Simulation summary

r²SCAN+rVV10 predicts that cerium-doped Hf0.5Zr0.5O2 in the polar Pca2_1 phase, Ce on 12.5% of cation sites (stress-free, one quasi-random Hf14Zr14Ce4O64 cell, uniform polarization reversal through the tetragonal structure) has a mean travel of the anions relative to the cations of 0.537 Å and an effective charge of an anion over its travel of -1.94 e.
GGA-PBEsol gives polar orthorhombic (Pca21) HfO2 with Sc on 6.25% of the cation sites, compensating vacancies on 1.56% of the O sites and uncompensated vacancies on 3.12% of the O sites (stress-free, one quasi-random Hf30Sc2O61 cell, uniform polarization reversal with the polar and spacer layers swapping roles) (remark: the same calculation in r2SCAN+rVV10 missed its lab check; real films switch at far lower fields) an intrinsic coercive field from the path's steepest slope (forward) of 14.9 MV/cm and an intrinsic coercive field from the path's steepest slope (backward) of 9.6 MV/cm.